Calculated properties

Compound	Space group	Case	Method	Remark	Result
In3AlSbAs3	Pmm2	at 2 GPa	r2SCAN+rVV10+SOC	-	computed direct band gap 0.400 eV
tetragonal Pb4CdS3Se2	I4mm, No. 107	ε_biax = +0.75% in the (110) plane	r2SCAN	-	computed direct band gap 0.938 eV
rhombohedral ordered In0.2Ga0.6Al0.2P	R3m, No. 160	-	HSE06	-	computed direct band gap 2.014 eV
rhombohedral ordered Ga0.5Al0.5N	R3m, No. 160	pressurized to 4 GPa	LDA	-	computed direct band gap 3.112 eV
α-zinc pyrovanadate	-	-	r2SCAN0	-	computed direct band gap 5.185 eV
cubic Ca6ZrSe8	Fm-3m, No. 225	-	vdW-DF3-opt1	-	computed direct band gap 1.532 eV
SiC2N4	Pn-3m	-	HSE06	-	computed direct band gap 5.589 eV
ScIn2AlN4	Cmmm	-	HSE06	-	computed direct band gap 2.224 eV
ZnSbInS4	Imma	-	DD-r2SCANH	-	computed direct band gap 2.304 eV
Li2TlPO4	I-42m	-0.5% uniaxial strain along [100]	TASK	-	computed direct band gap 5.367 eV
rhombohedral Sr2AuAs	R-3m, No. 166	-	PBEsol0	-	computed direct band gap 1.439 eV
rhombohedral Ba3As2O8	R-3m, No. 166	-	PBEsol	doubtful: two programs disagree under PBEsol	computed direct band gap 4.508 eV
AsOCl	P4/nmm	-	HSE06+D3	-	computed direct band gap 3.415 eV
monoclinic AgCuGa2Te3S	Cm, No. 8	ε_biax = -1.5% in the (001) plane	HISS	-	computed direct band gap 1.075 eV; elastic strain energy 2.855 meV per atom; average in-plane stress (tensile positive) -1.172 GPa
monoclinic CsAgAu2Se2	C2/m, No. 12	-	HLE16	-	computed direct band gap 3.480 eV
tetragonal ordered RbNa0.5Li0.5Se	P-4m2, No. 115	-	evGW@r2SCAN	-	computed direct band gap 4.641 eV
Cs2PtF6	Fm-3m	-	HSEsol	-	computed direct band gap 5.003 eV
monoclinic ordered Cu2HgSi0.5Ge0.5S4	Pm, No. 6	uniaxial [100] strain of -0.5%	CAM-B3LYP	-	computed direct band gap 4.285 eV
monoclinic ordered Ca2PCl0.5Br0.5	P2/m, No. 10	-	r2SCAN	-	computed direct band gap 1.854 eV
GaBNAs	P-6m2	-	GW (G₀W₀@r2SCAN)	-	computed direct band gap 0.599 eV
tetragonal Cu2HOCl	P4mm, No. 99	-	evGW0@r2SCAN	-	computed direct band gap 1.911 eV
orthorhombic CaHN	Pnma, No. 62	-	DD-r2SCANH	-	computed direct band gap 4.351 eV
orthorhombic ordered AlP0.5Sb0.5	Pmc21, No. 26	-	TASK	-	computed direct band gap 1.871 eV
triclinic H2InCl5	P1, No. 1	-	evGW0@r2SCAN	-	computed direct band gap 6.937 eV